DFT results

hybrid DFT (HSE06) predicts that the complex formed by an yttrium substitutional on aluminum and a carbon substitutional on nitrogen (Y_{Al}–C_{N}) in wurtzite aluminum nitride [P63mc] (charge 0, spin 1/2, about C3v symmetry, nucleus: Al with 4 N at 1.88 to 1.89 Å, 4.19 Å from the atom with the most spin, mean of 6 alike) (remark: the isotropic part lacks core polarization) has an isotropic ²⁷Al hyperfine coupling a of 0.72 MHz and an axial ²⁷Al hyperfine coupling b (A∥ = a + 2b) of 0.49 MHz.
DD-PBE0 on HSE06 geometries gives the complex formed by a nitrogen substitutional on oxygen and a germanium substitutional on aluminum (N_{O}–Ge_{Al}) in α-alumina (charge -1, spin 1/2, about C1 symmetry, nucleus: Al with 6 O at 1.84 to 2.00 Å, 3.42 Å from the atom with the most spin) (remark: this charge is never the stable one; the isotropic part lacks core polarization) an isotropic ²⁷Al hyperfine coupling a of 12.4 MHz and an axial ²⁷Al hyperfine coupling b (A∥ = a + 2b) of 1.21 MHz.